{"formula": "Ru(0001), with a full layer of H in fcc hollows", "case": "Cl atom (bonded to 3 Ru of the surface) of adsorbed atomic Cl, coverage 0.99 per nm²", "xc": "RPBE ΔSCF on r2SCAN+rVV10 geometries", "remark": "not checked against measurements", "Cl 2p3/2 XPS chemical shift referenced to Cl bonded to H in the free HCl molecule after addition of the adsorbate-free surface's work function [eV]": -4.09}
{"formula": "amorphous In-Ga oxide (In:Ga = 1:1)", "case": "In atom (bonded to 6 O; 2.61 Å from the defect) at interstitial H (charge +1; as a hydroxyl; nearest metals In at 2.6 Å, In at 2.7 Å, In at 2.7 Å, In at 3.0 Å and Ga at 3.0 Å)", "xc": "HSE06 on r2SCAN geometries", "remark": "such values missed their lab check, which had only other elements; a learned potential made the glass; includes a lasting rearrangement of the glass", "QCC C_Q for In-115 [MHz]": -102}
{"formula": "clean Si(111)-2×2 with adatoms", "case": "gain peak (mostly the symmetric Si-H stretch of SiH3 bonded to Si) in the infrared difference spectrum (after less before, reacting groups only, field normal to the surface, 20 cm-1 line width) of the step Si2H6(g) → SiH3* + SiH3* (at an adatom and the nearest rest atom (bare Si and bare Si)), 1.5 nm² cell", "xc": "r2SCAN+rVV10", "remark": "not checked against measurements; this method's intensities are noisy on Si and Ge, and weak ones by twofold or more; the product may have lower forms", "ΔIIR gained per cell (equal-height single line) [km/mol]": 47}
{"formula": "amorphous SiO2 slab with 4.1 Si-bound CH3 groups per nm² of surface", "case": "etch step (*O)3Si(CH3) + HF(g) → (*O)2SiF(CH3) + *OH (HF breaking the Si-O back bond), at the Si that starts bonded to O at 1.62, O at 1.64, O at 1.67 and C at 1.85 Å, whose 1.62 Å bond breaks, 1.45 nm² cell", "xc": "r2SCAN+rVV10", "remark": "one patch of a glass that a learned potential made; one site of one small amorphous model", "ZPE(TS) − ZPE(adsorbed reactant) [eV]": -0.04, "ZPE correction to the transition-state energy relative to the separated reactants [eV]": 0.02, "change in zero-point energy upon adsorption, before reaction [eV]": 0.07}
{"formula": "Mo(110) (clean surface)", "case": "MoCl5 adsorbed on a full inhibitor layer of trimethoxy(propyl)silane (bound by Si(nPr)(OMe)3 → SiC5H13O2* + CH2O* + ½ H2; 2.0 per nm²), less one molecule per cell,, 1.54 nm² cell", "xc": "transition-state theory on rev-vdW-DF2//r2SCAN+rVV10", "remark": "not checked against measurements; its electronic state is in doubt; with estimated vibrations", "Arrhenius activation energy Ea,des for desorption of the intact molecule, T = 400 °C [eV]": 6.60, "250 °C rate constant for desorption as the intact molecule, as log10(k/s⁻¹)": -45.6, "400 °C rate constant for desorption as the intact molecule, as log10(k/s⁻¹)": -31.4, "550 °C rate constant for desorption as the intact molecule, as log10(k/s⁻¹)": -22.4}
{"formula": "β-Si3N4(0001) surface with 6.0 NH2 and 6.0 NH groups per nm²", "case": "etch step (*N)2SiF2 + H(g) → (*N)SiHF2 + *N• (H• breaking the Si-N back bond, from the Si side; once the site has reacted with 1 HF; the site also has a dative bond to *NH2), 1.50 nm² cell", "xc": "HSE06-D3(BJ)//r2SCAN+rVV10", "remark": "not checked against measurements; other bonds change too", "ΔE_rxn (separated reactants → product, most favourable site found) [eV]": 0.39}
{"formula": "(Gd, Ge)-codoped Hf0.5Zr0.5O2 in the antipolar Pbca structure (12.5% and 6.25% cation substitution, respectively, with compensating vacancies at 3.12% of O sites)", "case": "stress-free, one quasi-random Hf13Zr13Gd4Ge2O62 cell", "xc": "r2SCAN+rVV10", "V/N_cation [Å³]": 33.94}
{"formula": "T-phase (P4mm) KNbO3 (001) layer between two grounded V (001) contacts", "case": "17 cation planes thick, ending in NbO2, bcc V strained to fit the film, abrupt single-domain model, planes counted from the interface that the polarization points away from", "xc": "r2SCAN+rVV10", "remark": "not checked against measurements; the electrode is strained by up to 5.8%", "average cation Bader charge in cation layer 13 [e]": 2.86, "average cation Bader charge in cation layer 14 [e]": 0.83, "average cation Bader charge in cation layer 15 [e]": 2.84, "average cation Bader charge in cation layer 16 [e]": 0.84, "average cation Bader charge in cation layer 17 [e]": 2.02}
{"formula": "gaseous Ir(dmae)⁺", "case": "doublet, cation of: (2-dimethylaminoethoxo)iridium", "xc": "ωB97X-D3(BJ)", "Ir–O distance [Å]": 1.832, "Ir–N distance [Å]": 2.017, "N–Ir–O angle [degrees]": 88}
{"formula": "Si-Si bond breaking by aqueous HF in the presence of acetic acid for silicon modeled as a Si(SiH3)(OH)2-SiH3 cluster", "case": "3 further explicit waters, etchant at 1 mol/L, its parts already together, associative path", "xc": "ωB97M-V/SMD//B3LYP-D4", "remark": "this method missed its lab check", "reactant-complex free energy at 25 °C, referenced to the free reactants [kJ mol⁻¹]": 16.3, "free energy of the Si–F bond-forming transition state TS1 relative to the isolated reactants at 25 °C [kJ mol⁻¹]": 44.0, "relative Gibbs energy of the intermediate adduct (25 °C, separated reactants taken as zero) [kJ mol⁻¹]": 36.6, "TS2 free energy relative to the sum of the isolated reactants (Si-Si breaking, transfer of 2 H, T = 25 °C) [kJ mol⁻¹]": 66.8, "ΔG(separated reactants → product complex) at 25 °C [kJ mol⁻¹]": -122.0}
{"formula": "bare (100) face of TiN", "case": "reaction CH3S* → CH3* + S* at a full inhibitor layer of methanethiol (bound by MeSH → CH3S* + ½ H2; 6.2 per nm²), 1.78 nm² cell", "xc": "transition-state theory on rev-vdW-DF2//r2SCAN+rVV10", "remark": "r2SCAN+rVV10 missed its lab check on layers' densities and losses; the products may lie far above their lowest places", "log10(k_−1/s⁻¹) for the reverse step at 250 °C": 6.7}
{"formula": "GaN", "case": "platinum at an interstitial site, in its lowest form at each charge", "xc": "DD-r2SCAN", "remark": "not checked against measurements", "relaxation volume at charge +2, Fermi level at the top of the valence band [Å³]": 22.7, "relaxation volume of the defect with charge +2, electron chemical potential at the CBM [Å³]": 34.7, "strain derivative of the defect formation energy, dE_f/dε, for biaxial tension in the (001) plane, q = +2, EF at the VBM [meV/%]": -457, "lowest slope of formation energy vs. tensile strain among defect orientations, uniaxial stress along [100], charge +2, Fermi level at the valence band maximum [meV/%]": -157, "strain coefficient of the formation energy (tension positive) for uniaxial loading along [100] with free lateral relaxation, most positive over orientations, charge +2, Fermi level at EV [meV/%]": -148}
{"formula": "gaseous NbO(OH)3", "case": "name: trihydroxooxoniobium", "xc": "binary-encounter-Bethe (BEB) theory on Hartree-Fock orbitals with an ωB97M-V threshold", "remark": "not checked against measurements; Hartree-Fock's electronic state may differ from DFT's", "maximum total electron-impact ionization cross section [Å²]": 10.5, "electron energy at which the ionization cross section peaks [eV]": 96}
{"formula": "InGaZnO4", "sg": "P2/m", "case": "Si on Ga's site next to interstitial O, with its cations ordered, in its lowest form at each charge", "xc": "HSE06 hybrid DFT", "remark": "the pair may not be bound; not checked against measurements", "(2+/+) charge transition level above the VBM [eV]": 0.40, "pressure coefficient of the (+2/+1) charge transition level with respect to the valence band edge [meV/GPa]": -35, "pressure coefficient of EC − ε(+2/+1) [meV/GPa]": 58}
{"formula": "gaseous GaCl(OMe)", "case": "name: chloro(methoxo)gallium", "xc": "r2SCAN-D4//ωB97X-D3(BJ)", "remark": "not checked against measurements", "vertical ionization potential [eV]": 8.82, "adiabatic IP [eV]": 7.91, "electron affinity (vertical) [eV]": 1.88, "EA_adiab [eV]": 2.55, "anion VDE [eV]": 3.13}
{"formula": "wurtzite Al0.67Sc0.33N with Si on 12.5% of the cation sites and compensating vacancies on 4.17% of the cation sites", "case": "stress-free, one quasi-random Al24Sc16Si6N48 cell, uniform polarization reversal through the layered hexagonal structure", "xc": "HSE06 on r2SCAN+rVV10 geometries", "remark": "not checked against measurements", "energy barrier for polarization reversal [meV per formula unit]": 124.8}